* orthorhombic ordered Ge0.25Si0.75O2 [Cmmm]: PBE orientationally averaged effective hole mass (harmonic average) 1.317 m₀
* orthorhombic YSc2AlN4 [Fmmm]: PBEsol (remark: doubtful: the gap is so narrow that the bands may be inverted) orientationally averaged effective hole mass (harmonic average) 0.301 m₀
* Na2ZnSnO4 [C2221]: r2SCAN orientationally averaged effective hole mass (harmonic average) 1.449 m₀
* monoclinic In3Al2GaP3As3 [Cm]: GLLB-SC orientationally averaged effective hole mass (harmonic average) 0.220 m₀
* trigonal ordered Mg0.5Zn0.5Se [P3m1]: LDA orientationally averaged effective hole mass (harmonic average) 0.317 m₀
* rhombohedral Al4Br7 [R-3m]: PBEsol orientationally averaged effective hole mass (harmonic average) 2.361 m₀
* rhombohedral Y2Sc3In2N7 [R3m], (0001)-plane biaxial strain: -0.5%: PBEsol orientationally averaged effective hole mass (harmonic average) 0.422 m₀, energy relative to the unstrained structure 0.897 meV per atom, avg. in-plane stress (+ = tension) -2.134 GPa
* CaF2 [Fm-3m], -0.5% biaxial strain in the (001) plane: PW91 (remark: doubtful) orientationally averaged effective hole mass (harmonic average) 2.016 m₀
* orthorhombic Pb2O3 (dilead trioxide) [Cmcm]: PBEsol orientationally averaged effective hole mass (harmonic average) 1.250 m₀
* orthorhombic W3MoSe4Te4 [Pmm2], uniaxial [001] strain of -1%: rev-vdW-DF2 (remark: doubtful) orientationally averaged effective hole mass (harmonic average) 1.117 m₀
* tetragonal AlPO4 (aluminum orthophosphate) [I-4], (001)-plane biaxial strain: -0.75%: PBEsol orientationally averaged effective hole mass (harmonic average) 4.629 m₀, energy relative to the unstrained structure 0.215 meV per atom, avg. in-plane stress (+ = tension) -0.243 GPa
* ScIn3N4 [Cm], +1.6% biaxial strain in the (001) plane: PBEsol (remark: doubtful) orientationally averaged effective hole mass (harmonic average) 0.334 m₀
* monoclinic Pb6S5Se [C2/m]: r2SCAN (remark: doubtful) orientationally averaged effective hole mass (harmonic average) 0.148 m₀
* cubic SrTiO3 [Pm-3m]: PBEsol+U (remark: doubtful) orientationally averaged effective hole mass (harmonic average) 1.122 m₀
* tetragonal GeSc2Se2Te2 [I-4m2], uniaxial [100] strain of +2.25%, laterally clamped: r2SCAN orientationally averaged effective hole mass (harmonic average) 0.442 m₀, energy relative to the unstrained structure 4.923 meV per atom, σ_uniaxial (tensile > 0) 2.606 GPa
* monoclinic Ga4SiO8 [C2/m], under an applied pressure of 1.5 GPa: PBEsol (remark: doubtful) orientationally averaged effective hole mass (harmonic average) 3.966 m₀